Within r2SCAN+rVV10//rev-vdW-DF2, AlHF(a) → AlH(a) + F(a) on IrAl(110)-Al/Ir (remark: the same calculation in rev-vdW-DF2 missed its lab check; a bond is so stretched that an adsorbate may be little more than its pieces) is found to have an activation energy from the adsorbed reactant of 1.98 eV.
dissociation of adsorbed Ta(CH3) into Ta(CH2)* and H* on Si-terminated TaSi2(10-12) was studied in r2SCAN+rVV10//rev-vdW-DF2 (remark: the same calculation in rev-vdW-DF2 missed its lab check; the barrier may be too low, as DFT didn't follow the whole path), where its activation energy from the adsorbed reactant equals 1.16 eV.